Task: estimate the r2SCAN+rVV10 result for the reaction Hf(acac)2* + 2 F* → Hf vacancy + HfF2(acac)2(g) at a top Hf atom (originally bonded to 5 F and 1 O) on am-HfO2 with 6.7 F per nm² of surface (1.19 nm² cell) (remark: not checked against measurements; a state may be metastable; crowded by its periodic images; one patch of a glass that a learned potential made; the surface is metastable, as it has a lower form).
Answer: desorption energy of the volatile etch product 4.30 eV

Q: What does RPBE//r2SCAN+rVV10 give for the reaction Zn(acac)2* → Zn vacancy + Zn(acac)2(g) at a top Zn atom (originally bonded to 4 F and 1 O) on fluorinated hexagonal wurtzite (P6_3mc) ZnO(10-10) with 11.9 F/nm² (1.34 nm² cell) (remark: not checked against measurements; crowded by its periodic images; the surface is metastable, as it has a lower form)?
A: The desorption energy of the volatile etch product is -1.11 eV.